Computed values

non-crystalline InGaZnO₄ formed by cooling at 3 kelvin per picosecond, In atom (neighbours O at 2.07, 2.10, 2.11, 2.14 and 2.23 Å; nearest metal Ga at 2.93 Å; 2.28 Å from the defect) at an O vacancy (charge +1; the missing O was bonded to 3 In; nearest metals In at 2.1 Å, In at 2.2 Å, In at 2.3 Å, Zn at 2.9 Å and Ga at 3.4 Å)
functional: LAK on r2SCAN geometries
remark: not checked against measurements; a learned potential made the glass; the isotropic part lacks core polarization; this form is never the stable one in HSE06
isotropic ¹¹⁵In hyperfine coupling: 167 MHz
principal ¹¹⁵In hyperfine value (smallest in size): 154 MHz
principal ¹¹⁵In hyperfine value (middle in size): 156 MHz
principal ¹¹⁵In hyperfine value (largest in size): 193 MHz